DFT results

crystal	space group	theory	remark	Cs3Ag2Cl2Br3–Cs3Au2Cl2Br3 mixing energy (I4/mmm endmembers as reference) [meV atom⁻¹]
Cs3AgAuCl2Br3	I4mm, tetragonal	optB88-vdW	doubtful: the cell and its end members may not have kept one structure	1.081